Computed values

- Fe3CrV2P6O24 (space group P1, No. 1): r2SCAN+U mean Bader basin volume (Fe) 7.5 Å³, mean Bader basin volume (Cr) 7.6 Å³, mean Bader basin volume (V) 9.0 Å³, mean Bader basin volume (P) 2.8 Å³, mean Bader basin volume (O) 14.8 Å³
- Sn2ZnLa5 (space group I4/mcm, No. 140): r²SCAN mean Bader basin volume (La) 28.2 Å³, mean Bader basin volume (Zn) 34.7 Å³, mean Bader basin volume (Sn) 38.0 Å³
- Fe6SiB2 (space group Immm, No. 71): r²SCAN mean Bader basin volume (Fe) 10.2 Å³, mean Bader basin volume (Si) 12.4 Å³, mean Bader basin volume (B) 8.0 Å³
- CsGeVCl6 (space group P312, No. 149): r2SCAN+U+rVV10 mean Bader basin volume (Cs) 38.5 Å³, mean Bader basin volume (Ge) 15.9 Å³, mean Bader basin volume (V) 9.4 Å³, mean Bader basin volume (Cl) 31.5 Å³
- Hf4NbC5 (space group I4/m): r²SCAN mean Bader basin volume (Hf) 10.9 Å³, mean Bader basin volume (Nb) 11.3 Å³, mean Bader basin volume (C) 13.4 Å³
- Zn3MgBa2 (space group Cmcm, No. 63): r²SCAN mean Bader basin volume (Ba) 33.1 Å³, mean Bader basin volume (Mg) 25.7 Å³, mean Bader basin volume (Zn) 28.0 Å³
- UNaI4 (space group C2/m, No. 12): r2SCAN+rVV10 mean Bader basin volume (Na) 10.0 Å³, mean Bader basin volume (U) 24.0 Å³, mean Bader basin volume (I) 52.8 Å³
- C24H16Br4Cu2FeN8 (space group P-1, No. 2): r2SCAN+rVV10 mean Bader basin volume (Cu) 14.4 Å³, mean Bader basin volume (Fe) 7.7 Å³, mean Bader basin volume (C) 10.9 Å³, mean Bader basin volume (N) 14.7 Å³, mean Bader basin volume (H) 5.7 Å³, mean Bader basin volume (Br) 32.5 Å³
- HgCs (space group P-1, No. 2): r²SCAN mean Bader basin volume (Cs) 48.2 Å³, mean Bader basin volume (Hg) 49.5 Å³
- PuLi2I6 (space group P-31m, No. 162): r2SCAN+rVV10 mean Bader basin volume (Li) 4.2 Å³, mean Bader basin volume (Pu) 20.8 Å³, mean Bader basin volume (I) 48.6 Å³
- Ga2Au5Ba2 (space group P4/mmm, No. 123): r²SCAN mean Bader basin volume (Ba) 24.8 Å³, mean Bader basin volume (Au) 27.2 Å³, mean Bader basin volume (Ga) 17.4 Å³
- IrK2Cs2O4 (space group C2/m, No. 12): r²SCAN mean Bader basin volume (Cs) 33.8 Å³, mean Bader basin volume (K) 20.5 Å³, mean Bader basin volume (Ir) 21.6 Å³, mean Bader basin volume (O) 16.3 Å³